With r2SCAN+rVV10, we obtain for a freestanding (011)-oriented antipolar Pbca ZrO2 thin film with a thickness of 8 cation layers (pristine surface, indexed using lattice parameters 10.1, 5.3 and 5.1 Å) (remark: not checked against measurements; the k-mesh can miss a band edge) a mean electron affinity χ of the two faces, referenced to the bulk conduction band minimum of 2.54 eV.
With r2SCAN+rVV10, we obtain for an unsupported (011) nanosheet comprising 7 cationic layers of m-Hf0.5Zr0.5O2 (P21/c) (Hf and Zr ordered on alternating planes, unpassivated) (remark: not checked against measurements; the k-mesh can miss a band edge) an electron affinity Eea of the termination with the higher vacuum energy, using the bulk conduction band edge of 2.46 eV and a χ (bulk CBM, lower-E_vac side) of 2.06 eV.
Calculations on a free-standing (111) film of 3 cation layers cut from monoclinic (P21/c) HfO2 (bare) with one-shot HSE06 on r2SCAN+rVV10 orbitals and geometries (remark: not checked against measurements; the k-mesh can miss a band edge) yield a mean electron affinity χ of the two faces, referenced to the bulk conduction band minimum of 2.35 eV.